Computed values

## amorphous Al2O3 with 7.2 OH per nm², Mo(CO)6 adsorbed on a full inhibitor layer of methanesulfonic acid (bound by MeSO3H + OH* → CH3SO3* + H2O; 3.6 per nm²), 1.11 nm² cell
transition-state theory on HSE06-D3(BJ)//r2SCAN+rVV10 results
remark: not checked against measurements; one patch of a glass that a learned potential made; the slab has a lower form; with estimated vibrations
Arrhenius activation energy of molecular desorption (250 °C): 0.44 eV
log10 of the rate constant of molecular desorption in s⁻¹ (150 °C): 11.2
log10 of the rate constant of molecular desorption in s⁻¹ (250 °C): 12.2
log10 of the rate constant of molecular desorption in s⁻¹ (350 °C): 12.9

## pristine Mo(110), bis(ethylbenzene)molybdenum adsorbed on a full inhibitor layer of trimethoxy(propyl)silane (bound by Si(nPr)(OMe)3 → SiC5H13O2* + CH2O* + ½ H2; 2.0 per nm²), 1.54 nm² cell
transition-state theory on optB88-vdW//r2SCAN+rVV10 results
remark: not checked against measurements; with estimated vibrations
Arrhenius activation energy of molecular desorption (250 °C): 0.98 eV
log10 of the rate constant of molecular desorption in s⁻¹ (150 °C): 6.7
log10 of the rate constant of molecular desorption in s⁻¹ (250 °C): 9.0
log10 of the rate constant of molecular desorption in s⁻¹ (350 °C): 10.5

## a-SiO$_2$ slab with 4.1 surface OH per nm², tetrakis(ethylmethylamido)hafnium adsorbed, 1.45 nm² cell
transition-state theory on HSE06-D3(BJ)//r2SCAN+rVV10 results
remark: not checked against measurements; one patch of a glass that a learned potential made; the slab has a lower form
Arrhenius activation energy of molecular desorption (250 °C): 1.39 eV
log10 of the rate constant of molecular desorption in s⁻¹ (150 °C): 5.3
log10 of the rate constant of molecular desorption in s⁻¹ (250 °C): 8.5
log10 of the rate constant of molecular desorption in s⁻¹ (350 °C): 10.7
log10 of the rate constant of molecular desorption in s⁻¹ (450 °C): 12.2

## pristine Cu(111), p-toluidine adsorbed, 0.88 nm² cell
transition-state theory on optB88-vdW//r2SCAN+rVV10 results
remark: not checked against measurements
Arrhenius activation energy of molecular desorption (250 °C): 1.00 eV
log10 of the rate constant of molecular desorption in s⁻¹ (150 °C): 5.8
log10 of the rate constant of molecular desorption in s⁻¹ (250 °C): 8.2
log10 of the rate constant of molecular desorption in s⁻¹ (350 °C): 9.7
log10 of the rate constant of molecular desorption in s⁻¹ (450 °C): 10.8

## pristine W(110), HfCl4 adsorbed on a full inhibitor layer of methanesulfonic acid (bound by MeSO3H → CH3SO3* + ½ H2; 6.1 per nm²), less one molecule per cell,, 1.48 nm² cell
transition-state theory on r2SCAN+rVV10 results
remark: not checked against measurements; with estimated vibrations
Arrhenius activation energy of molecular desorption (250 °C): 1.18 eV
log10 of the prefactor of molecular desorption in s⁻¹ (250 °C): 17.8
log10 of the rate constant of molecular desorption in s⁻¹ (150 °C): 3.8
log10 of the rate constant of molecular desorption in s⁻¹ (250 °C): 6.5
log10 of the rate constant of molecular desorption in s⁻¹ (350 °C): 8.3

## pristine Pt(111), tricarbonyl(trimethylenemethane)ruthenium adsorbed on a full inhibitor layer of trimethoxy(propyl)silane (bound by Si(nPr)(OMe)3 → SiC6H15O3* + ½ H2; 1.8 per nm²), less one molecule per cell,, 1.67 nm² cell
transition-state theory on r2SCAN+rVV10 results
remark: not checked against measurements; with estimated vibrations
Arrhenius activation energy of molecular desorption (250 °C): 3.73 eV
log10 of the prefactor of molecular desorption in s⁻¹ (250 °C): 18.9
log10 of the rate constant of molecular desorption in s⁻¹ (150 °C): -25.5
log10 of the rate constant of molecular desorption in s⁻¹ (250 °C): -17.0
log10 of the rate constant of molecular desorption in s⁻¹ (350 °C): -11.3

## a-TiO$_2$ slab with 4.1 surface OH per nm², MoO2Cl2 adsorbed on a full inhibitor layer of bis(dimethylamino)dimethylsilane (bound by SiMe2(NMe2)2 + H* → SiC4H12N* + C2H7N; 2.0 per nm²), less one molecule per cell,, 1.46 nm² cell
transition-state theory on r2SCAN+rVV10 results
remark: not checked against measurements; one patch of a glass that a learned potential made; with estimated vibrations
Arrhenius activation energy of molecular desorption (400 °C): 1.05 eV
log10 of the prefactor of molecular desorption in s⁻¹ (400 °C): 17.3
log10 of the rate constant of molecular desorption in s⁻¹ (250 °C): 7.2
log10 of the rate constant of molecular desorption in s⁻¹ (400 °C): 9.5
log10 of the rate constant of molecular desorption in s⁻¹ (550 °C): 10.9

## a-Si$_3$N$_4$ with 4.3 NH$_2$/nm² and 4.3 NH/nm², tricarbonyl(trimethylenemethane)ruthenium adsorbed on a full inhibitor layer of butylamine (bound by BuNH2 → C4H11N*; 1.7 per nm²), less one molecule per cell,, 1.16 nm² cell
transition-state theory on optB88-vdW//r2SCAN+rVV10 results
remark: not checked against measurements; one patch of a glass that a learned potential made; the slab has a lower form; with estimated vibrations
Arrhenius activation energy of molecular desorption (250 °C): 0.79 eV
log10 of the rate constant of molecular desorption in s⁻¹ (150 °C): 8.1
log10 of the rate constant of molecular desorption in s⁻¹ (250 °C): 10.0
log10 of the rate constant of molecular desorption in s⁻¹ (350 °C): 11.2